DFT results

Calculations on the recoil ejection of F from the surface of rearranged form of fluorinated wurtzite ZnO(10-10), with F (kick 25° from the outward normal at a random open azimuth to the F atom, which has 2 F-Zn bonds to the surface and is outermost, 1.34 nm² cell at 0 K, one trajectory after a recoil of 6.659 eV) with r²SCAN molecular dynamics yield a force on F at 7.88 fs (positive back toward the surface) of 2.87 eV/Å, a force on F at 15.56 fs (positive back toward the surface) of 2.76 eV/Å, a force on F at 26.23 fs (positive back toward the surface) of 1.84 eV/Å, a force on F at 39.03 fs (positive back toward the surface) of 0.89 eV/Å, a force on F at 53.66 fs (positive back toward the surface) of 0.45 eV/Å and a force on F at 71.94 fs (positive back toward the surface) of 0.24 eV/Å. With r²SCAN molecular dynamics, we obtain for the recoil ejection of F from the surface of Si(111), with one H on each top Si atom, then modified (added HF: 5.2 per nm²) (kick along the outward normal to the F atom, which has 1 F-Si bond to the surface and is outermost, 1.15 nm² cell at 0 K, one trajectory after a recoil of 8.741 eV) a force on F at 71.68 fs (positive back toward the surface) of 0.34 eV/Å. With r²SCAN molecular dynamics, we obtain for the recoil ejection of F from the surface of rearranged form of bare monoclinic HfO2(001), then modified (O replaced by 2 F: 0.9 per nm²) (kick along the outward normal to the F atom, which has 2 F-Hf bonds to the surface and is outermost, 1.06 nm² cell at 0 K, one trajectory after a recoil of 8.717 eV) (remark: the fragment may still share charge with the slab where its flight was stopped) a force on F at 5.85 fs (positive back toward the surface) of 3.20 eV/Å, a force on F at 12.29 fs (positive back toward the surface) of 3.15 eV/Å, a force on F at 18.37 fs (positive back toward the surface) of 2.58 eV/Å, a force on F at 26.67 fs (positive back toward the surface) of 1.78 eV/Å, a force on F at 36.1 fs (positive back toward the surface) of 1.30 eV/Å and a force on F at 46.57 fs (positive back toward the surface) of 0.67 eV/Å.